formula; symmetry; system; functional; result
NiCuO2; #12; -; r²SCAN+U; "largest atomic moment 1.65 μB; magnetisation 0.00 T; lead of parallel spins over the best other order -102 meV per magnetic atom"
ZnMo2Si2; #127; (201) facet; DFT-r2SCAN; surface energy 1.90 J/m2